DFT results

Within PBEsol, LaNiO6I (P312) is found to have a bulk modulus of 134 GPa.
Zr₃Pd₄Sb₂As₂ (I-42m) was studied in MACE-MPA-0 (machine-learned potential), where its bulk modulus equals 81 GPa.